Computed values

formula & space group & case & theory & remark & result \\
\hline
NaAuSe & P63/mmc, no. 194 & - & PET-MAD-S 1.6 (machine-learned potential) & without LO-TO splitting & highest zone-center phonon frequency 162 cm⁻¹ \\
RbAgMnO3 & Pna21 & - & PBE+U & - & volume 17.0 Å³ per atom \\
NbMo3 & R-3m, no. 166 & - & MACE-MPA-0 (machine-learned potential) & - & lowest optical phonon at the zone centre (negative if imaginary) 157.7 cm⁻¹ \\
BaZrTe3 & P63/mmc & - & SevenNet-0 (machine-learned potential) & without LO-TO splitting & highest zone-center phonon frequency 144 cm⁻¹ \\
Ni3ZnO4 & Pm-3n & - & DFT-PBE & - & density of states within about 0.4 eV of the Fermi level 0.352 states/eV per atom; shear modulus (Hill average) 61.55 GPa; Young's modulus (Hill average) 167.2 GPa; elastic constant C11 339.1 GPa; elastic constant C12 126.3 GPa; elastic constant C44 41.96 GPa \\
antiperovskite ZnCNi3 & - & - & DFT (LDA) & - & bulk modulus 245 GPa \\
cubic K2SnBr6 & Fm-3m & -1.6% biaxial strain in the (001) plane & DFT-r2SCAN & - & mean electron effective mass 0.33 electron masses \\
NiBi4 & P4/nbm, no. 125 & - & MACE-MPA-0 (machine-learned potential) & without LO-TO splitting & highest zone-center phonon frequency 116 cm⁻¹ \\